Computed values

optB86b-vdW gives S3 Ti1 (P2<sub>1</sub>/m) a barrier to sliding of 2.00 meV/Å² and a barrier to sliding, at the harder gap if there are two of 2.00 meV/Å².